Simulation summary

Ti$_2$MoNbRu$_4$ [Pmmm, orthorhombic], under biaxial strain of -3.6% in the (100) plane, other dimensions fixed | WC | N(E) within ~0.2 eV of E$_F$ 0.791 states/eV per atom